DFT results

At the PBEsol level, Ni5In2 (space group Cccm) shows a formation enthalpy of -0.11 eV/atom.